Calculated properties

* unsupported (10-10) slab of corundum-type α-Ga2O3 (space group R-3c) containing 10 cation layers, indexed on a 5.0 × 5.0 × 13.4 Å cell, with 7 H2O taken up on each face per 67 Å² cell: LDA on r²SCAN+rVV10 geometries (remark: not checked against measurements) energy relative to the bulk β (C2/m) phase and free H2O at 0 K -223.8 meV per cation, energy of the crystal that it was cut from relative to the bulk β (C2/m) phase -6.1 meV per cation